DFT results

According to DFT (r2SCAN), CdZn4Se5 (space group P3m1) has a G of 25.0 GPa, a Young's modulus of 66.1 GPa, a Poisson's ratio (μ) of 0.32, a density ρ of 5.34 g/cm³, a B of 60.9 GPa and a universal anisotropic index of 0.28.